Calculated properties

ThIrGa in P-62m, no. 189 | r²SCAN | percent expansion of the a axis for 1% volume expansion: 0.44 | Δc/c (%) per 1% ΔV/V: 0.13
BaFe(SO4)2 in P-1 | r2SCAN+U | average second-order on-site IFC of Ba atoms: 80 N/m | average second-order on-site IFC of Fe atoms: 158 N/m | average second-order on-site IFC of S atoms: 1236 N/m | average second-order on-site IFC of O atoms: 359 N/m